Calculated properties

We ran r2SCAN on r2SCAN+rVV10 geometries on a slab model of the orthorhombic Pca21 HfO₂ (001) surface (free-standing, 2 cation layers) (polar axis [001], 2 H₂O added to each side of the 26 Å² surface cell, positive and negative refer to the as-cut polarization) (remark: the same calculation in r2SCAN+rVV10 missed its lab check; the film left that phase as it relaxed, and what it became depends on the search; rough, as the bare film leaves this phase) and found that its energy of adsorption on the initially bare film, per H₂O (negative when energetically favoured) is -1.366 eV.
When a slab model of the orthorhombic Pca21 ZrO₂ (011) surface (free-standing, 8 cation layers) (polar along c, 1 O removed from each face per 38 Å² cell and 2 F added per O removed, polarity labels refer to the as-cut slab) is calculated with LDA on r2SCAN+rVV10 geometries (remark: not checked against measurements; the film left that phase as it relaxed, and what it became depends on the search; rough, as the bare film leaves this phase), the energy of the exchange reaction between the bare film and HF, evolving H₂O, per O replaced by 2 F (negative if exothermic) is -2.224 eV.
When a slab model of the orthorhombic Pca21 Hf₀.₅Zr₀.₅O₂ (011) surface (free-standing, 8 cation layers) (polar axis along c, alternating Hf and Zr planes, 3 HF adsorbed per 37 Å² surface cell on each side) is calculated with one-shot HSE06 on r2SCAN+rVV10 orbitals and geometries (remark: not checked against measurements; includes the effect of the field from its faces' net charge; rough, as the bare film leaves this phase), the energy of adsorption on the initially bare film, per HF (negative when energetically favoured) is -1.529 eV.